| Formula | Symmetry | Functional | Cell volume per atom [Å3/atom] |
|---|---|---|---|
| Ti3NiPt3Bi4 | Cm | DFT-PBEsol | 21.7 |
| CoNi3GeSi3 | R3 | MACE-MPA-0 (machine-learned potential) | 11.5 |
| MgZn2S2Se | Imm2 | DFT-HSE06 | 21.9 |
| AgSbSe3 | C2/m | DFT-r2SCAN | 27.5 |
| LuScNiGa | I4/mmm | DFT-r2SCAN | 18.3 |
| Li8O2BrCl3 | Amm2 | vdW-DF3-opt2 | 13.6 |
| CaLaY2C8 | Imma | DFT-PBEsol | 14.6 |
| In6PSb5 | Pmm2 | DFT-PBEsol | 33.0 |
| TiCu4Al | Cmmm | DFT-PBEsol | 12.6 |
| Zn6Se4TeS | C222 | OFR2 | 22.6 |
| Hf3ZrTa2W2Si4 | Pm | DFT-r2SCAN | 17.0 |
| MgCu5 | C2/m | PET-OMAD-S (machine-learned potential) | 12.3 |
| Y2CoNi3Si2Ge2 | I2_12_12_1 | PET-OMat-S (machine-learned potential) | 15.4 |
| Mg2Cd2SeTe3 | Amm2 | DFT-PBEsol | 32.0 |
| Fr2KCl3 | P-3m1 | PET-MAD-S 1.6 (machine-learned potential) | 39.8 |
| Ba3Au3In6SiGe2 | Fmm2 | PET-OMat-S (machine-learned potential) | 26.5 |
| BaMoWO6 | P312 | DFT-r2SCAN | 15.5 |
| Cs3RbLi4Si2O8 | P1 | SevenNet-0+D3(BJ) (machine-learned potential) | 15.4 |
| Ag3PO3 | R3c | DFT-r2SCAN | 13.6 |
| FrZnAs | P-6m2 | DFT-r2SCAN | 31.7 |
| Cu4MnHgGe2Te8 | Amm2 | DFT-PBEsol | 27.4 |
| Nb4CoIr3Pb4 | P-43m | HISS | 19.6 |
| KNaGdTaO5 | P4/nmm | MACE-MPA-0 (machine-learned potential) | 15.4 |
| Co4Ni5Pt | Amm2 | EAM (force field) | 11.2 |